DFT results

crystal; symmetry; system; functional; remark; heat of formation [eV/atom]
Li₂HgSiS₂Se₂; Fmm2; -; HSE06; -; -0.90
Nb₂VS₂Se₄; P3m1; -; LDA; doubtful: it includes the strain energy of another functional's geometry; -0.88
Ta₂ZrS₂Se₄; P3m1; -; HSE06+D3(BJ); doubtful: it includes the strain energy of another functional's geometry; -1.12
WFe₂Ni; P4/mmm; -; PET-OMat-S (machine-learned potential); -; 0.00
Hf5In2N3; R-3m; -; WC; doubtful: it includes the strain energy of another functional's geometry; -1.43
CoPd₅Si₃; I4̄m2; -; BEEF-vdW; -; -0.49
Al₄BAs₃Sb₂; Cm; -; MACE-MPA-0 (machine-learned potential); -; -0.18
BiSbTe₃; C2/m; -; SCAN; doubtful: it includes the strain energy of another functional's geometry; -0.06
Pd3Pt2Ni3; R3m; spins ferromagnetic; LDA; doubtful: it includes the strain energy of another functional's geometry; 0.03
Cs₄CuHgAs₂; C2/m; -; TM; doubtful: it includes the strain energy of another functional's geometry; -0.28
Ta2Re7; P-3m1; -; MACE-MPA-0 (machine-learned potential); -; 0.03
Au₈Sn₃; C2/m; -; SevenNet-0 (machine-learned potential); doubtful: it relaxed to a cell whose proportions differ from the given one's by over 8%; -0.08
HfZrPtS3Se3; Cm; -; rev-vdW-DF2; -; -1.12
AlSnTe3; P-31m; -; r2SCAN+D3(BJ); -; -0.27
Ac2SeH4; R-3m; -; PBEsol; -; -1.01
ordered YTa₀.₅Nb₀.₅Pb; P4̄m2; -; rev-vdW-DF2; -; -0.20
GdNaS₂; R3̄m; -; r2SCAN; -; -2.11
PbSn₂ZnS₄; P2/m; -; PET-OMAD-S (machine-learned potential); -; -0.44
Rh₂MnSe₆; C2/m; -; PBEsol; -; -0.44
Rb2LiAuH6; I4/mmm; -; PBEsol; -; -0.19
ordered W₀.₂₅Mo₀.₇₅STe; P6̄m2; -; LDA; doubtful: it includes the strain energy of another functional's geometry; -0.61
MgHfZrAg; P4mm; -; r2SCAN; -; -0.11
ScInS2; R3m; -; RPA@r2SCAN; -; -1.57
NbCoNO; P4/nmm; -; PBEsol; -; -0.86
CoAuCu₃In; P3m1; -; HSE06; -; -0.08
Mn5Fe2Ni7; P4/mmm; -; HSE06; doubtful: it includes the strain energy of another functional's geometry; -0.29
Zr₆CuBi₂; P6̄2m; -; rev-vdW-DF2; doubtful: it includes the strain energy of another functional's geometry; -0.32
ordered Sn₀.₈Ge₀.₂Te; I4; -; MS0; doubtful: it includes the strain energy of another functional's geometry; -0.20
La2Y4Au4ZnAgIn6; Imm2; -; PBEsol; -; -0.70
Hg₄PbSe₄Te; Imm2; -; optPBE-vdW; -; -0.12
Ti₄CrN₄; I4/m; -; HSE06; doubtful; -1.53
SrCa₂TeN₄; Pmn2₁; -; PBEsol; -; -0.53